* Ba4Sn3O10 in Cmce, (100) surface, ending in half a plane of O over 2 O and Ba4Sn3O4: r²SCAN theoretical energy gap at the surface 2.64 eV
* SbSiTe3 in R-3, (10-14) face, outermost layer Te, subsurface Te, Sb and Si: r²SCAN+rVV10 theoretical energy gap at the surface 0.72 eV
* SrMgSbF in P4/nmm, (101) face, outermost layer Sb, subsurface MgF: r²SCAN theoretical energy gap at the surface 1.04 eV
* C3H5LiO4 in P21/c, (10-2) surface, ending in half a plane of H over LiO: r²SCAN+rVV10 theoretical energy gap at the surface 4.98 eV
* BaPd2Se4 in P21/m, (010) surface, ending in half a plane of PdSe2 over BaPdSe2: r²SCAN+rVV10 theoretical energy gap at the surface 0.45 eV
* LiHSO4 in P21/c, (010) face, outermost layer Li (out of LiO), subsurface O (out of LiO) and O: r²SCAN+rVV10 theoretical energy gap at the surface 6.76 eV
* K2PbCr2O8 in R-3m, (01-12) face, outermost layer O, subsurface K: r²SCAN theoretical energy gap at the surface 2.55 eV
* C4H20MnN4O18V6 in P-1, (010) face, outermost layer O, subsurface H and OH2: r²SCAN+U+rVV10 theoretical energy gap at the surface 1.94 eV
* ZnTa2O6 in P42/mnm, (100) surface, ending in 3 O over ZnTa2: r²SCAN theoretical energy gap at the surface 3.45 eV
* Bi2S3 in C2/m, (100) face, outermost layer S, subsurface S and Bi: r²SCAN+rVV10 theoretical energy gap at the surface 0.89 eV
* BiHP4O12 in P-1, (001) face, outermost layer O, subsurface O and PO: r²SCAN theoretical energy gap at the surface 4.79 eV
* columbite-type MgV2O6, (100) face, outermost layer O, subsurface V: r²SCAN theoretical energy gap at the surface 2.48 eV
* BaAgAsS3 in C2/m, (11-1) surface, ending in half a plane of S over As: r²SCAN+rVV10 theoretical energy gap at the surface 1.37 eV
* tetragonal scheelite BiVO4, (001) face, outermost layer 2 O, subsurface BiV: r²SCAN theoretical energy gap at the surface 2.29 eV
* In2VO5 in Pna21, (100) face, outermost layer O, subsurface In, O, O and InV: r²SCAN+U theoretical energy gap at the surface 0.40 eV
* Sr2NiTeO6 in Fm-3m, (110) face, outermost layer 2 O, subsurface Sr2NiTeO2: r²SCAN+U theoretical energy gap at the surface 2.31 eV
* BaAl2Se4 in P4/nbm, (110) face, outermost layer half a plane of Ba, subsurface Se: r²SCAN+rVV10 theoretical energy gap at the surface 3.48 eV
* Ba2LaTaO6 in C2/m, (001) face, outermost layer half a plane of La, subsurface O: r²SCAN theoretical energy gap at the surface 2.41 eV
* C20H28N4NiO14 in P-1, (1-10) surface, ending in H over H2N (out of CH4ON), 2 C (out of C4H), C2H (out of C4H), CH2O (out of CH4ON), HO and N: r²SCAN+rVV10 theoretical energy gap at the surface 2.65 eV
* AlTaO4 in Pbcn, (001) surface, ending in 2 O over AlTa: r²SCAN theoretical energy gap at the surface 3.90 eV
* Tl3PO4 in P63, (11-20) face, outermost layer Tl, subsurface Tl: r²SCAN theoretical energy gap at the surface 2.97 eV
* Te2SO7 in Pmn21, (010) face, outermost layer half a plane of O, subsurface S, 2 O, half a plane of O and 2 Te: r²SCAN+rVV10 theoretical energy gap at the surface 3.87 eV
* Ba2SrBN3 in P4/mmm, (100) face, outermost layer half a plane of Ba2N, subsurface SrBN2: r²SCAN (remark: The ionisation energy lies outside the usual range, so it may be wrong) theoretical energy gap at the surface 0.53 eV
* SrSn2Se3 in Immm, (101) surface, ending in half a plane of SrSe over SnSe: r²SCAN+rVV10 theoretical energy gap at the surface 0.70 eV
* SrRh2O4 in Pmmn, (001) face, outermost layer half a plane of O, subsurface half a plane of Rh, Sr, half a plane of O and 4 O: r²SCAN theoretical energy gap at the surface 0.11 eV
* Zn3BeTe4 in I-42m, (102) face, outermost layer Te, subsurface Zn3BeTe2: r²SCAN+rVV10 theoretical energy gap at the surface 2.29 eV
* BaSn2S5 in Pccn, (001) face, outermost layer Ba, subsurface 3 S: r²SCAN+rVV10 theoretical energy gap at the surface 1.97 eV
* Sr3Ge2B6O16 in P-1, (011) face, outermost layer O, subsurface SrO: r²SCAN theoretical energy gap at the surface 4.88 eV
* CrTiWO6 in P42nm, (100) face, outermost layer 3 O, subsurface CrTiW: r²SCAN+U theoretical energy gap at the surface 0.66 eV
* rock-salt MnO in Fm-3m, (210) face, outermost layer MnO, subsurface MnO: r²SCAN+U theoretical energy gap at the surface 1.44 eV
* Nb2Se9 in P-1, (10-1) face, outermost layer Se, subsurface Se and Se: r²SCAN+rVV10 theoretical energy gap at the surface 0.90 eV
* CaVO3 in P-1, (010) face, outermost layer O, subsurface VO: r²SCAN+U theoretical energy gap at the surface 1.00 eV